{"formula": "cubic BaSrIn", "sg": "F-43m", "xc": "DFT-PBEsol", "remark": "without LO-TO splitting", "top zone-centre optical mode [cm-1]": 94}